Calculated properties

Compound; Symmetry; System; Functional; Remark; Highest zone-center phonon [cm-1]
tetragonal Bi₃S₃O₂; I4/mmm; (001) plane strained biaxially by +2.4%, remaining dimensions unchanged; HSE06+D3(BJ); without LO-TO splitting; 544
orthorhombic GaAlPSb; Pmm2; -; r2SCAN; without LO-TO splitting; 397